DFT results

unsupported 6-cation-layer slab model of the rutile (P42/mnm) GeO2 (101) surface, 2×1 cell, with 5 H2O taken up on each face per 46 Å² cell by r2SCAN+rVV10 (remark: not checked against measurements) → surface stress along the cell's 8.81 Å edge (positive if tensile) -1.80 N/m, surface stress perpendicular to the cell's 8.81 Å edge (positive if tensile) -2.20 N/m, magnitude of the shear surface stress along the cell's 8.81 Å edge 0.28 N/m